Computed values

We ran r²SCAN+rVV10 on lithium strontium manganese antimonide (LiSr8Mn15Sb16) in Cm and found that its volume per atom is 27.8 Å³/atom.
When magnesium zinc selenide (MgZn2Se3) in Cc is calculated with r²SCANh, the calculated VBM–CBM gap is 2.90 eV.
We ran r²SCAN+U (on a learned potential's structures, which DFT didn't relax again where its forces were small, with any size correction from that potential's own relaxations) on MgFeTi(PO4)3 in R3c and found that its Em (H_i, 3D) is 0.93 eV.
We ran r²SCAN on the (001) facet of sodium lanthanum germanide (Na2LaGe4) in Immm and found that its surface formation energy is 0.24 J m-2.
When LaTi7Ta8C16 in P-1 is calculated with GGA-PBEsol, the D_calc is 9.99 g/cm³, the formation energy with respect to competing phases is 138 meV atom⁻¹ and the N(EF) is 0.31 per eV per atom.
We ran r²SCAN on the (110) facet of W-Mo compound W2Mo in Fmmm and found that its surface formation energy is 3.57 J m-2.
When gamma-Ca2GeO4 is calculated with HSE, the calculated direct band gap is 5.55 eV and the calculated band gap in the presence of spin-orbit coupling is 5.45 eV.
When strontium erbium gold selenide (SrErAuSe3) in Cmcm is calculated with r²SCAN+rVV10, the D_calc is 7.74 g/cm³ and the formation energy with respect to competing phases is 58 meV atom⁻¹.
When CaTaO2N in Pmc2_1 (ion: O, by: vacancy, directions: 1) is calculated with a search for hops corrected in HSE06 (with a learned potential, which alone relaxed some or all structures), the Em(V_O) along the lowest-barrier path (HSE06) is 0.41 eV.
When the (110) facet of C11b TaNi2 is calculated with r²SCAN (remark: on (110), C next to Ta, H to Ni and Ta), the E_ads(dissociated CH4, adjacent fragments, r2SCAN) is -0.41 eV.
When the Na-Au-Ga compound NaAu4Ga2 in P2_1/c is calculated with r²SCAN, the formation energy from the elements is -0.30 eV/atom.
We ran r²SCAN+rVV10 on InP3O9 in Cc and found that its magnetic moment per atom is 0.00 μ_B/atom.
We ran HSE on calcium molybdenum oxide (Ca3MoO6) in P2_1/c and found that its calculated direct band gap is 4.00 eV and its calculated band gap in the presence of spin-orbit coupling is 3.79 eV.
When wurtzite InN in P63mc is calculated with r²SCAN, the elongation of the equilibrium morphology is 1.23, the equilibrium crystal shape (ECS) flatness is 1, the percentage of total facet area from the dominant form in the equilibrium morphology is 36.8 %, the area-averaged γ of the equilibrium crystal shape (ECS) is 1.61 J m-2 and the equilibrium morphology sphericity is 0.93.
When Zr3ZnN in Cmcm is calculated with r²SCAN, the D_calc is 6.85 g/cm³, the formation energy with respect to competing phases is -55 meV atom⁻¹, the cohesive energy per atom is 5.68 eV/atom and the N(EF) is 0.67 per eV per atom.
We ran PBEsol-1/2 on Y2MoO6 in C2/c and found that its Eg (PBEsol-1/2) is 2.69 eV.